Computed values

[LAK on r²SCAN geometries] InGaZnO4 (amorphous, low density, 5.24 g/cm³), O atom (bonded to 1 In, 1 Ga and 1 Zn; 2.56 Å from the defect) at an O vacancy holding one H (charge -1; as H on metal; the missing O was bonded to 1 In, 1 Ga and 1 Zn; nearest metals Zn at 1.5 Å, Ga at 1.9 Å, In at 2.2 Å, Zn at 2.7 Å and In at 3.1 Å) (remark: such values missed their lab check; a learned potential made the glass; metals trap two of the electrons, and in HSE06 such forms are almost never as stable as charge +1): ¹⁷O quadrupolar coupling constant C_Q = 4.96 MHz
[r²SCAN] amorphous 2:1:2 indium-gallium-zinc oxide, Zn atom (bonded to 4 O; 3.14 Å from the defect) at an O vacancy holding one H (charge +1; as H on metal; the missing O was bonded to 2 In, 1 Ga and 1 Zn; nearest metals Zn at 1.9 Å, In at 2.2 Å, Ga at 2.4 Å, In at 2.6 Å and Zn at 3.1 Å) (remark: such values missed their lab check; a learned potential made the glass): ⁶⁷Zn NQCC (C_Q) = 18.5 MHz, electric-field-gradient (EFG) asymmetry η = 0.88